[r2SCAN] orthorhombic SrNi₄As₂ in Cmmm, orthorhombic: permittivity at 633 nm (ε1) = -4.8, permittivity at 633 nm (ε2) = 15
[r2SCAN] orthorhombic Sr₂Cu₃In in Fmmm, orthorhombic: interband ε2 (0.5 eV) = 85, interband ε2 (0.75 eV) = 40, interband ε2 (1 eV) = 23, interband ε2 (1.25 eV) = 24, interband ε2 (1.5 eV) = 21, interband ε2 (2 eV) = 7.2